crystal & symmetry & system & method & minimum Cr–P interatomic distance in charge state +1 [Å] & distance of the Cr atom from the lattice site, charge +1 [Å] & minimum Cr–P interatomic distance in charge state 0 [Å] & distance of the Cr atom from the lattice site, charge 0 [Å] & minimum Cr–P interatomic distance in charge state -1 [Å] & distance of the Cr atom from the lattice site, charge -1 [Å] \\
\hline
ordered Ga₀.₂₅Al₀.₇₅P & P4̄3m & Cr at the Al position (Cr_Al), alloy with an ordered atomic arrangement & DFT-r2SCAN & 2.32 & 0.02 & 2.37 & 0.08 & 2.40 & 0.01 \\